DFT results

BeCsBrCl2 [Cc, no. 9]; hybrid DFT (HSE06) (remark: doubtful: it includes the strain energy of another functional's geometry); energy of mixing ΔE_mix (reference states: CsBeCl3 and CsBeBr3, both in space group Cmc21) -0.246 meV atom⁻¹